{"compound": "amorphous mixed oxide of indium, gallium and zinc in the atomic proportions 1:3:2", "system": "O atom (bonded to 1 Ga and 2 Zn; to 1 Ga and 3 Zn without the defect; 2.23 Å from the defect) at interstitial H (charge +1; as a hydroxyl; nearest metals Zn at 2.4 Å, Zn at 2.5 Å, In at 2.6 Å, Zn at 2.7 Å and Zn at 3.0 Å)", "method": "LAK on r2SCAN geometries", "remark": "such values missed their lab check; a learned potential made the glass", "quadrupole coupling C_Q of ¹⁷O [MHz]": 2.44}
{"compound": "low-density amorphous InGaZnO₄ (5.24 g/cm³)", "system": "O atom (bonded to 2 In and 2 Zn; 3.78 Å from the defect) at an O vacancy holding one H (charge -1; as H on metal; the missing O was bonded to 1 In and 2 Zn; nearest metals In at 1.7 Å, Zn at 1.8 Å, Zn at 1.9 Å, Zn at 2.5 Å and Zn at 3.2 Å)", "method": "HSE06 on r2SCAN geometries", "remark": "such values missed their lab check; a learned potential made the glass; metals trap two of the electrons, and in HSE06 such forms are almost never as stable as charge +1", "quadrupole coupling C_Q of ¹⁷O [MHz]": 0.89}
{"compound": "amorphous mixed oxide of indium, gallium and zinc in the atomic proportions 2:3:1", "system": "O atom (bonded to 1 In, 1 Ga and 1 Zn; to 1 In and 2 Ga without the defect; 2.58 Å from the defect) at interstitial H (charge -1; as H on metal; nearest metals Ga at 1.6 Å, Zn at 1.7 Å, Ga at 2.5 Å, Ga at 3.0 Å and In at 3.0 Å)", "method": "HSE06 on r2SCAN geometries", "remark": "such values missed their lab check; a learned potential made the glass; usually not the lowest form at this charge; includes a lasting rearrangement of the glass; the sign means little, as η is near 1", "quadrupole coupling C_Q of ¹⁷O [MHz]": 4.07}
{"compound": "amorphous mixed oxide of indium, gallium and zinc in the atomic proportions 1:1:4", "system": "O atom (bonded to 4 Zn; 3.37 Å from the defect) at interstitial H (charge -1; as H on metal; nearest metals Zn at 1.6 Å, Zn at 1.9 Å, Zn at 2.6 Å, Zn at 2.8 Å and Zn at 2.9 Å)", "method": "r2SCAN meta-GGA", "remark": "such values missed their lab check; a learned potential made the glass; usually not the lowest form at this charge; includes a lasting rearrangement of the glass", "quadrupole coupling C_Q of ¹⁷O [MHz]": 3.00, "field-gradient asymmetry η": 0.55}
{"compound": "amorphous mixed oxide of indium, gallium and zinc in the atomic proportions 5:1:3", "system": "O atom (bonded to 4 In at 2.13 to 2.28 Å), pristine, quenched model 4", "method": "r2SCAN with semicore states", "remark": "such values missed their lab check; a learned potential made the glass", "quadrupole coupling C_Q of ¹⁷O [MHz]": -1.04}
{"compound": "amorphous mixed oxide of indium, gallium and zinc in the atomic proportions 3:1:2", "system": "O atom (bonded to 2 In and 1 Zn; 3.77 Å from the defect) at an O vacancy (charge +2; the missing O was bonded to 1 In, 1 Ga and 2 Zn; nearest metals Zn at 2.0 Å, Zn at 2.3 Å, In at 2.6 Å, Ga at 2.6 Å and In at 3.3 Å)", "method": "r2SCAN meta-GGA", "remark": "such values missed their lab check; a learned potential made the glass", "quadrupole coupling C_Q of ¹⁷O [MHz]": 5.63, "field-gradient asymmetry η": 0.45}
{"compound": "amorphous mixed oxide of indium, gallium and zinc in the atomic proportions 5:1:6", "system": "O atom (bonded to 1 In and 3 Zn at 1.96 to 2.22 Å), pristine, quenched model 3", "method": "r2SCAN meta-GGA", "remark": "such values missed their lab check; a learned potential made the glass", "quadrupole coupling C_Q of ¹⁷O [MHz]": -1.28, "field-gradient asymmetry η": 0.33}
{"compound": "amorphous In-Ga-Zn oxide (In:Ga:Zn = 3:1:1)", "system": "O atom (bonded to 2 In and 2 Zn; 3.33 Å from the defect) at interstitial H (charge -1; as a hydroxyl; nearest metals In at 2.7 Å, In at 2.8 Å, In at 2.9 Å, In at 3.0 Å and Zn at 3.1 Å)", "method": "r2SCAN meta-GGA", "remark": "such values missed their lab check; a learned potential made the glass; metals trap two of the electrons, and in HSE06 such forms are almost never as stable as charge +1; includes a lasting rearrangement of the glass", "quadrupole coupling C_Q of ¹⁷O [MHz]": 2.22, "field-gradient asymmetry η": 0.52}
{"compound": "amorphous ternary oxide containing indium and zinc in a mole ratio of 1 to 1", "system": "O atom (bonded to 1 In and 3 Zn; 3.24 Å from the defect) at an O vacancy (charge 0; the missing O was bonded to 1 In and 3 Zn; nearest metals In at 1.7 Å, Zn at 1.7 Å, Zn at 1.7 Å, Zn at 2.6 Å and Zn at 3.3 Å)", "method": "r2SCAN meta-GGA", "remark": "such values missed their lab check; a learned potential made the glass", "quadrupole coupling C_Q of ¹⁷O [MHz]": 1.61, "field-gradient asymmetry η": 0.38}
{"compound": "amorphous In-Ga-Zn oxide (In:Ga:Zn = 10:1:1)", "system": "O atom (bonded to 3 In and 1 Ga at 1.89 to 2.22 Å), defect-free, quenched sample 1", "method": "r2SCAN meta-GGA", "remark": "such values missed their lab check; a learned potential made the glass", "quadrupole coupling C_Q of ¹⁷O [MHz]": -1.80, "field-gradient asymmetry η": 0.67}
{"compound": "a-Ga₂O₃", "system": "O atom (bonded to 3 Ga at 1.82 to 2.01 Å) (the higher in coupling of 2 such), pristine, quenched model 4", "method": "r2SCAN with semicore states", "remark": "such values missed their lab check; a learned potential made the glass", "quadrupole coupling C_Q of ¹⁷O [MHz]": 6.31}
{"compound": "amorphous ternary oxide containing indium and gallium in a mole ratio of 1 to 2", "system": "O atom (bonded to 1 In and 2 Ga; 3.67 Å from the defect) at interstitial H (charge -1; as a hydroxyl; nearest metals Ga at 2.5 Å, In at 2.6 Å, Ga at 2.7 Å, In at 2.7 Å and In at 3.5 Å)", "method": "HSE06 on r2SCAN geometries", "remark": "such values missed their lab check; a learned potential made the glass; metals trap two of the electrons, and in HSE06 such forms are almost never as stable as charge +1; includes a lasting rearrangement of the glass", "quadrupole coupling C_Q of ¹⁷O [MHz]": 4.71}
{"compound": "amorphous In-Ga oxide (In:Ga = 3:1)", "system": "O atom (bonded to 3 In and 1 Ga at 2.09 to 2.38 Å), defect-free, quenched sample 4", "method": "r2SCAN meta-GGA", "remark": "such values missed their lab check; a learned potential made the glass; the sign means little, as η is near 1", "quadrupole coupling C_Q of ¹⁷O [MHz]": 2.44, "field-gradient asymmetry η": 0.93}
{"compound": "amorphous In2O3", "system": "O atom (bonded to 4 In; 3.15 Å from the defect) at an O vacancy holding two H (charge 0; as two H on metals; the missing O was bonded to 4 In; nearest metals In at 2.0 Å, In at 2.1 Å, In at 2.9 Å, In at 3.2 Å and In at 3.6 Å)", "method": "LAK on r2SCAN geometries", "remark": "such values missed their lab check; a learned potential made the glass; the structure isn't a minimum in HSE06", "quadrupole coupling C_Q of ¹⁷O [MHz]": -1.38}
{"compound": "amorphous mixed oxide of indium, gallium and zinc in the atomic proportions 4:1:1", "system": "O atom (bonded to 4 In; to 3 In without the defect; 3.09 Å from the defect) at interstitial H (charge +1; as a hydroxyl; nearest metals In at 2.6 Å, In at 2.6 Å, In at 2.7 Å, In at 3.2 Å and In at 3.5 Å)", "method": "HSE06 on r2SCAN geometries", "remark": "such values missed their lab check; a learned potential made the glass; the structure isn't a minimum in HSE06", "quadrupole coupling C_Q of ¹⁷O [MHz]": 3.19}
{"compound": "amorphous In-Zn oxide (In:Zn = 5:1)", "system": "O atom (bonded to 2 In and 2 Zn; 3.98 Å from the defect) at interstitial H (charge +1; as a hydroxyl; nearest metals In at 2.6 Å, In at 2.7 Å, In at 2.9 Å, In at 3.0 Å and In at 3.2 Å)", "method": "r2SCAN meta-GGA", "remark": "such values missed their lab check; a learned potential made the glass", "quadrupole coupling C_Q of ¹⁷O [MHz]": 2.42, "field-gradient asymmetry η": 0.70}
{"compound": "amorphous In-Ga-Zn oxide (In:Ga:Zn = 1:1:2)", "system": "O atom (bonded to 2 Ga and 2 Zn; 3.40 Å from the defect) at interstitial H (charge +1; as a hydroxyl; nearest metals Zn at 2.3 Å, Zn at 2.5 Å, Ga at 2.5 Å, In at 2.9 Å and Ga at 3.0 Å)", "method": "LAK on r2SCAN geometries", "remark": "such values missed their lab check; a learned potential made the glass; the sign means little, as η is near 1", "quadrupole coupling C_Q of ¹⁷O [MHz]": -3.15}
{"compound": "amorphous ternary oxide containing indium and gallium in a mole ratio of 1 to 1", "system": "O atom (bonded to 3 In and 1 Ga at 1.90 to 2.36 Å), pristine, quenched model 1", "method": "r2SCAN meta-GGA", "remark": "such values missed their lab check; a learned potential made the glass", "quadrupole coupling C_Q of ¹⁷O [MHz]": -3.19, "field-gradient asymmetry η": 0.83}
{"compound": "amorphous mixed oxide of indium, gallium and zinc in the atomic proportions 1:3:6", "system": "O atom (bonded to 2 Ga; 3.77 Å from the defect) at an O vacancy holding one H (charge +1; as H on metal; the missing O was bonded to 2 Ga and 1 Zn; nearest metals Ga at 1.8 Å, Zn at 2.3 Å, Ga at 2.3 Å, Zn at 3.1 Å and Ga at 3.1 Å)", "method": "LAK on r2SCAN geometries", "remark": "such values missed their lab check; a learned potential made the glass; the sign means little, as η is near 1", "quadrupole coupling C_Q of ¹⁷O [MHz]": 4.95}
{"compound": "amorphous In-Zn oxide (In:Zn = 2:1)", "system": "O atom (bonded to 2 In and 2 Zn; 2.79 Å from the defect) at an O vacancy holding two H (charge +2; as one H on metal and a hydroxyl; the missing O was bonded to 2 In and 2 Zn; nearest metals In at 2.0 Å, Zn at 2.1 Å, In at 2.7 Å, Zn at 3.3 Å and Zn at 3.4 Å)", "method": "r2SCAN meta-GGA", "remark": "such values missed their lab check; a learned potential made the glass", "quadrupole coupling C_Q of ¹⁷O [MHz]": -2.02, "field-gradient asymmetry η": 0.49}
{"compound": "amorphous ternary oxide containing gallium and zinc in a mole ratio of 5 to 1", "system": "O atom (bonded to 3 Ga; 3.67 Å from the defect) at an O vacancy holding one H (charge +1; as H on metal; the missing O was bonded to 3 Ga; nearest metals Ga at 2.0 Å, Ga at 2.4 Å, Ga at 2.5 Å, Ga at 3.1 Å and Zn at 3.5 Å)", "method": "HSE06 on r2SCAN geometries", "remark": "such values missed their lab check; a learned potential made the glass", "quadrupole coupling C_Q of ¹⁷O [MHz]": 5.13}
{"compound": "amorphous mixed oxide of indium, gallium and zinc in the atomic proportions 2:1:2", "system": "O atom (of a hydroxyl; neighbours Zn at 1.94 Å (which has 4 O), In at 2.06 Å (5 O); H at 0.979 Å; 0.98 Å from the defect) at interstitial H (charge +1; as a hydroxyl; nearest metals Zn at 2.5 Å, Zn at 2.5 Å, Zn at 2.5 Å, In at 2.6 Å and In at 2.7 Å)", "method": "r2SCAN meta-GGA", "remark": "such values missed their lab check; a learned potential made the glass; the structure isn't a minimum in HSE06; the sign means little, as η is near 1", "quadrupole coupling C_Q of ¹⁷O [MHz]": 5.49, "field-gradient asymmetry η": 0.93}
{"compound": "amorphous mixed oxide of indium, gallium and zinc in the atomic proportions 2:1:1", "system": "O atom (bonded to 4 In; 3.29 Å from the defect) at an O vacancy holding one H (charge -1; as H on metal; the missing O was bonded to 3 In and 1 Ga; nearest metals In at 1.8 Å, In at 2.4 Å, Ga at 2.6 Å, In at 3.5 Å and In at 3.6 Å)", "method": "HSE06 on r2SCAN geometries", "remark": "such values missed their lab check; a learned potential made the glass; it may ionize in a larger cell; metals trap two of the electrons, and in HSE06 such forms are almost never as stable as charge +1; includes a lasting rearrangement of the glass", "quadrupole coupling C_Q of ¹⁷O [MHz]": 1.66}
{"compound": "amorphous Ga-Zn oxide (Ga:Zn = 2:1)", "system": "O atom (bonded to 1 Ga and 2 Zn; 3.73 Å from the defect) at interstitial H (charge +1; as a hydroxyl; nearest metals Zn at 2.3 Å, Ga at 2.4 Å, Zn at 2.6 Å, Zn at 2.8 Å and Ga at 3.1 Å)", "method": "HSE06 on r2SCAN geometries", "remark": "such values missed their lab check; a learned potential made the glass", "quadrupole coupling C_Q of ¹⁷O [MHz]": 5.28}